DFT results

Task: estimate the PBEsol on HSE06 geometries result for N on Si's site next to Pt on Si's site in diamond cubic Si (Fd-3m) (charge 0, spin 1/2, about C1 symmetry, nucleus: Si with 4 Si at 2.35 to 2.36 Å, 5.98 Å from the atom with the most spin) (remark: this charge is never the stable one).
Answer: net spin on the atom (in its Voronoi cell) 0.029 electrons